{"formula": "free-standing ZrO2 slab (parent phase: polar orthorhombic Pca21, orientation: (011), cation layers: 16)", "case": "polar c axis, bare surfaces, positive and negative faces defined by the polarization before relaxation", "xc": "r2SCAN+rVV10", "remark": "not checked against measurements; the film left that phase as it relaxed, and what it became depends on the search", "surface excess energy per unit area relative to the parent crystal, averaged over both sides [J/m^2]": 1.755, "relative energy ΔE referenced to monoclinic P21/c bulk [meV per cation]": 293.7, "vacuum level offset ΔE_vac (positive polar face minus negative polar face) [eV]": 0.00}
{"formula": "free-standing HfO2 slab (parent phase: polar orthorhombic Pca21, orientation: (001), cation layers: 6)", "case": "polar c axis, 2 O replaced by 2 F apiece on each surface per 26 Å² cell, faces labeled by the as-cut polarization", "xc": "PBEsol on r2SCAN+rVV10 geometries", "remark": "not checked against measurements; the film left that phase as it relaxed, and what it became depends on the search", "slab excess energy over the bulk crystal and isolated HF and H2O at 0 K, divided by the combined area of both faces [J/m^2]": -1.383, "excess energy over the bulk monoclinic (P21/c) polymorph and free HF and H2O molecules at 0 K [meV per cation]": -317.0, "vacuum level offset ΔE_vac (positive polar face minus negative polar face) [eV]": 0.00}
{"formula": "free-standing Hf0.5Zr0.5O2 slab (parent phase: polar orthorhombic Pca21, orientation: (001), cation layers: 8)", "case": "slab with 2 O replaced per side in a 26 Å² cell (2 F per replaced atom), c as the polar axis, Hf planes alternating with Zr planes, positive/negative faces defined as cut", "xc": "PBEsol on r2SCAN+rVV10 geometries", "remark": "not checked against measurements; the film left that phase as it relaxed, and what it became depends on the search", "slab excess energy over the bulk crystal and isolated HF and H2O at 0 K, divided by the combined area of both faces [J/m^2]": -1.412, "excess energy over the bulk monoclinic (P21/c) polymorph and free HF and H2O molecules at 0 K [meV per cation]": -235.5, "vacuum level offset ΔE_vac (positive polar face minus negative polar face) [eV]": 0.00}